monoclinic Sn3Ge4Si3 (Cm, #8), biaxially strained by +3% in the (11-20) plane | r2SCAN meta-GGA | strain energy 18.52 meV atom⁻¹ | mean in-plane stress (negative in compression) 3.778 GPa
orthorhombic GeSiO4 (Cmmm, #65), +1% [010] uniaxial strain | PET-OMat-S (machine-learned potential) | strain energy 1.125 meV atom⁻¹ | longitudinal stress in uniaxial tension (+) or compression (−) 4.031 GPa
trigonal GeC (germanium carbide) (P3m1, #156), biaxially strained by -4.5% in the (0001) plane | MACE-MPA-0 (machine-learned potential) | strain energy 67.49 meV atom⁻¹ | mean in-plane stress (negative in compression) -20.39 GPa
tetragonal VBi2AsO8 (I-4, #82), biaxially strained by +1.6% in the (110) plane | PET-OMat-S (machine-learned potential) | strain energy 3.972 meV atom⁻¹ | mean in-plane stress (negative in compression) 2.981 GPa
LaScO3 (P63/mmc), +1% uniaxial strain along [0001] | MACE-MPA-0 (machine-learned potential) | strain energy 0.666 meV atom⁻¹ | longitudinal stress in uniaxial tension (+) or compression (−) 1.396 GPa
orthorhombic ZnMgO2 (Pmn2_1, #31), biaxially strained by +0.8% in the (001) plane | GGA-PBE | strain energy 0.952 meV atom⁻¹ | mean in-plane stress (negative in compression) 1.571 GPa
Au7Cu (C2/m), +1% biaxial strain in the (100) plane | MACE-MPA-0 (machine-learned potential) | strain energy 1.368 meV atom⁻¹ | mean in-plane stress (negative in compression) 1.219 GPa
Hg6Si2O7 (C2/m), +1.6% uniaxial strain along [100], other dimensions held | PBE+D3(BJ) (remark: doubtful) | strain energy 3.603 meV atom⁻¹
monoclinic Mo2ZnCdO8 (P2, #3), biaxially strained by +1.6% in the (100) plane | PET-OMat-S (machine-learned potential) | strain energy 3.345 meV atom⁻¹ | mean in-plane stress (negative in compression) 2.672 GPa
Hf2CSi (R-3m), +2.25% shear strain between [11-20] and [0001] | PET-OMAD-S (machine-learned potential) | strain energy 1.968 meV atom⁻¹ | shearing stress 1.851 GPa
zinc-blende indium phosphide, biaxially strained by +2% in the (001) plane | GGA-PBE | strain energy 5.340 meV atom⁻¹ | mean in-plane stress (negative in compression) 1.595 GPa
RuIn3 (P42/mnm), +3.6% biaxial strain in the (001) plane, other dimensions held | MACE-MPA-0 (machine-learned potential) | strain energy 35.70 meV atom⁻¹ | mean in-plane stress (negative in compression) 6.431 GPa
cubic AlN (aluminum nitride) (F-43m, #216), biaxially strained by -0.8% in the (001) plane | GGA-PBEsol | strain energy 1.211 meV atom⁻¹ | mean in-plane stress (negative in compression) -2.257 GPa
LaNi3 (R-3m), +2% uniaxial strain along [1-100] | PET-OMat-S (machine-learned potential) | strain energy 1.886 meV atom⁻¹ | longitudinal stress in uniaxial tension (+) or compression (−) 1.997 GPa
wurtzite aluminum arsenide, biaxially strained by +3% in the (0001) plane | CHGNet 0.3.0 (machine-learned potential) | strain energy 8.844 meV atom⁻¹ | mean in-plane stress (negative in compression) 2.200 GPa
trigonal NiPtCoFe3 (P3m1, #156), -2.25% (0001) biaxial strain, out-of-plane dimension fixed | EAM (force field) | strain energy 19.84 meV atom⁻¹ | mean in-plane stress (negative in compression) -13.06 GPa